At the PBE+D3 level, a S dopant on an As site in ordered InP₀.₅As₀.₅ in #21 (biaxially strained by +1% in the (110) plane ({100} in cubic notation), substituted fraction 1/8) (remark: doubtful) shows a substitution energy of -0.5 eV.